Ni9ZnSb2 (space group I4/mmm), I4/mmm order with 67% unlike pairs; PET-OMat-S (machine-learned potential); G<sub>Hill</sub>: 72.70 GPa; Young's modulus E in the Hill approximation: 190.9 GPa; maximum zone-centre vibrational frequency of the computational cell: 277.8 cm^-1; energy difference ΔE with respect to the P4/mmm ordered configuration: -0.460 meV atom⁻¹; ν<sub>VRH</sub>: 0.313; polycrystalline longitudinal elastic wave velocity v<sub>l</sub>: 5.343 km s⁻¹
Mg2ZrTiPd4Bi4 (space group I-4); SevenNet-l3i5 (machine-learned potential); G<sub>Hill</sub>: 18.08 GPa; Young's modulus E in the Hill approximation: 50.55 GPa; stiffness matrix element C11: 104.5 GPa; stiffness matrix element C12: 71.83 GPa; stiffness matrix element C13: 72.25 GPa; stiffness matrix element C33: 101.7 GPa
Al<sub>3</sub>Sc<sub>2</sub>Ti<sub>2</sub>W (space group I-4m2, no. 119); PET-OMat-S (machine-learned potential); G<sub>Hill</sub>: 42.90 GPa; Young's modulus E in the Hill approximation: 113.4 GPa; stiffness matrix element C11: 199.2 GPa; stiffness matrix element C12: 27.57 GPa; stiffness matrix element C13: 93.34 GPa; stiffness matrix element C33: 126.7 GPa
Ni<sub>7</sub>Zr (space group P-6m2, no. 187); MACE-MPA-0 (machine-learned potential); G<sub>Hill</sub>: 59.16 GPa; Young's modulus E in the Hill approximation: 159.8 GPa; stiffness matrix element C11: 257.7 GPa; stiffness matrix element C12: 155.6 GPa; stiffness matrix element C13: 119.4 GPa; stiffness matrix element C33: 300.9 GPa
Cr<sub>2</sub>Ir<sub>3</sub>Pd<sub>3</sub> (space group Fmmm, no. 69); PET-OMat-S (machine-learned potential); G<sub>Hill</sub>: 125.7 GPa; Young's modulus E in the Hill approximation: 315.6 GPa; ν<sub>VRH</sub>: 0.255; polycrystalline longitudinal elastic wave velocity v<sub>l</sub>: 5.115 km s⁻¹; polycrystalline transverse sound velocity: 2.933 km s⁻¹; Debye characteristic temperature from elastic data: 400.5 K
ordered NiCoSi<sub>0.75</sub>Ge<sub>0.25</sub> (space group Pm, no. 6); PET-OMat-S (machine-learned potential); G<sub>Hill</sub>: 78.86 GPa; Young's modulus E in the Hill approximation: 209.1 GPa; ν<sub>VRH</sub>: 0.326; polycrystalline longitudinal elastic wave velocity v<sub>l</sub>: 6.224 km s⁻¹; polycrystalline transverse sound velocity: 3.165 km s⁻¹; Debye characteristic temperature from elastic data: 474.4 K
AgCo<sub>2</sub>Cu (space group P4mm, no. 99); PET-OMat-S (machine-learned potential); G<sub>Hill</sub>: 51.49 GPa; Young's modulus E in the Hill approximation: 137.2 GPa; stiffness matrix element C11: 218.6 GPa; stiffness matrix element C12: 76.30 GPa; stiffness matrix element C13: 118.9 GPa; stiffness matrix element C33: 162.5 GPa
RbBaP (space group F-43m); DFT (PBEsol); G<sub>Hill</sub>: 10.02 GPa; Young's modulus E in the Hill approximation: 26.45 GPa; stiffness matrix element C11: 46.44 GPa; stiffness matrix element C12: 13.57 GPa; stiffness matrix element C44: 7.11 GPa
Cu<sub>5</sub>SrTe<sub>6</sub> (space group C2/m, no. 12); PET-MAD-S 1.6 (machine-learned potential); G<sub>Hill</sub>: 14.96 GPa; Young's modulus E in the Hill approximation: 40.65 GPa; ν<sub>VRH</sub>: 0.359; polycrystalline longitudinal elastic wave velocity v<sub>l</sub>: 3.253 km s⁻¹; polycrystalline transverse sound velocity: 1.526 km s⁻¹; Debye characteristic temperature from elastic data: 174.4 K
Hf<sub>3</sub>Pd<sub>6</sub>TiZr<sub>2</sub> (space group Cmm2, no. 35); PET-MAD-S 1.6 (machine-learned potential); G<sub>Hill</sub>: 40.29 GPa; Young's modulus E in the Hill approximation: 107.9 GPa; ν<sub>VRH</sub>: 0.339; polycrystalline longitudinal elastic wave velocity v<sub>l</sub>: 3.926 km s⁻¹; polycrystalline transverse sound velocity: 1.936 km s⁻¹; Debye characteristic temperature from elastic data: 246.6 K
C<sub>3</sub>Hf<sub>4</sub> (space group R-3m, no. 166); SevenNet-l3i5 (machine-learned potential); G<sub>Hill</sub>: 112.2 GPa; Young's modulus E in the Hill approximation: 285.4 GPa; stiffness matrix element C11: 396.9 GPa; stiffness matrix element C12: 123.2 GPa; stiffness matrix element C13: 123.2 GPa; stiffness matrix element C33: 348.4 GPa
InS<sub>2</sub>Sc<sub>4</sub>Se (space group P2/m, no. 10); SevenNet-l3i5 (machine-learned potential); G<sub>Hill</sub>: 34.90 GPa; Young's modulus E in the Hill approximation: 92.63 GPa; ν<sub>VRH</sub>: 0.327; polycrystalline longitudinal elastic wave velocity v<sub>l</sub>: 5.503 km s⁻¹; polycrystalline transverse sound velocity: 2.789 km s⁻¹; Debye characteristic temperature from elastic data: 341.5 K
Cu<sub>3</sub>V (space group Pm-3m, no. 221); MACE-MPA-0 (machine-learned potential); G<sub>Hill</sub>: 43.02 GPa; Young's modulus E in the Hill approximation: 115.6 GPa; stiffness matrix element C11: 142.8 GPa; stiffness matrix element C12: 113.9 GPa; stiffness matrix element C44: 85.77 GPa; ν<sub>VRH</sub>: 0.344
CoPt4Cu3 (space group I4/mmm); EAM (force field); G<sub>Hill</sub>: 55.83 GPa; Young's modulus E in the Hill approximation: 153.5 GPa; ν<sub>VRH</sub>: 0.375; polycrystalline longitudinal elastic wave velocity v<sub>l</sub>: 4.087 km s⁻¹; polycrystalline transverse sound velocity: 1.830 km s⁻¹; Debye characteristic temperature from elastic data: 262.6 K
Ir<sub>6</sub>MnTi (space group P-6m2, no. 187); SevenNet-0 (machine-learned potential); G<sub>Hill</sub>: 57.81 GPa; Young's modulus E in the Hill approximation: 161.6 GPa; stiffness matrix element C11: 332.6 GPa; stiffness matrix element C12: 222.5 GPa; stiffness matrix element C13: 212.9 GPa; stiffness matrix element C33: 402.9 GPa
Cr<sub>2</sub>Fe (space group Cmcm, no. 63); PET-OMat-S (machine-learned potential); G<sub>Hill</sub>: 98.26 GPa; Young's modulus E in the Hill approximation: 245.1 GPa; relative energy E<sub>rel</sub> (reference: Fmmm structure): 38.88 meV atom⁻¹; ν<sub>VRH</sub>: 0.247; polycrystalline longitudinal elastic wave velocity v<sub>l</sub>: 6.146 km s⁻¹; polycrystalline transverse sound velocity: 3.562 km s⁻¹
CuK<sub>5</sub>O<sub>2</sub>Te (space group P4/mmm, no. 123); SevenNet-0 (machine-learned potential); G<sub>Hill</sub>: 8.53 GPa; Young's modulus E in the Hill approximation: 22.40 GPa; stiffness matrix element C11: 35.72 GPa; stiffness matrix element C12: 9.71 GPa; stiffness matrix element C13: 11.42 GPa; stiffness matrix element C33: 44.66 GPa
Co<sub>2</sub>Fe<sub>5</sub>Pd (space group R3m, no. 160); EAM (force field); G<sub>Hill</sub>: 69.64 GPa; Young's modulus E in the Hill approximation: 185.9 GPa; stiffness matrix element C11: 313.0 GPa; stiffness matrix element C12: 136.9 GPa; stiffness matrix element C13: 111.8 GPa; stiffness matrix element C33: 342.0 GPa
AsBiTe<sub>3</sub> (space group C2/m, no. 12); PET-OMAD-S+D3(BJ) (machine-learned potential); G<sub>Hill</sub>: 19.62 GPa; Young's modulus E in the Hill approximation: 51.79 GPa; ν<sub>VRH</sub>: 0.320
O<sub>9</sub>Si<sub>4</sub>Sr (space group P-6c2, no. 188), on the lattice of BaSi4O9; DFT (r2SCAN); G<sub>Hill</sub>: 74.60 GPa; Young's modulus E in the Hill approximation: 187.7 GPa; stiffness matrix element C11: 216.6 GPa; stiffness matrix element C12: 58.75 GPa; stiffness matrix element C13: 82.79 GPa
AlAsC<sub>2</sub>Hf<sub>4</sub> (space group P-6m2, no. 187); MACE-MPA-0 (machine-learned potential); G<sub>Hill</sub>: 91.14 GPa; Young's modulus E in the Hill approximation: 226.6 GPa; stiffness matrix element C11: 259.0 GPa; stiffness matrix element C12: 90.69 GPa; stiffness matrix element C13: 95.66 GPa; stiffness matrix element C33: 242.6 GPa
Co<sub>4</sub>MoTa (space group P-3m1, no. 164); EAM (force field); G<sub>Hill</sub>: 61.75 GPa; Young's modulus E in the Hill approximation: 166.4 GPa; stiffness matrix element C11: 281.0 GPa; stiffness matrix element C12: 139.5 GPa; stiffness matrix element C13: 128.5 GPa; stiffness matrix element C33: 281.1 GPa
CaCdMo2O8 (space group I-4); DFT (PBEsol); G<sub>Hill</sub>: 29.43 GPa; Young's modulus E in the Hill approximation: 79.76 GPa; stiffness matrix element C11: 147.5 GPa; stiffness matrix element C12: 73.89 GPa; stiffness matrix element C13: 63.29 GPa
Fe<sub>5</sub>MnPd<sub>2</sub> (space group I4/mmm, no. 139); PET-OMat-S (machine-learned potential); G<sub>Hill</sub>: 27.33 GPa; Young's modulus E in the Hill approximation: 74.19 GPa; stiffness matrix element C11: 196.7 GPa; stiffness matrix element C12: 26.47 GPa; stiffness matrix element C13: 73.07 GPa; stiffness matrix element C33: 84.32 GPa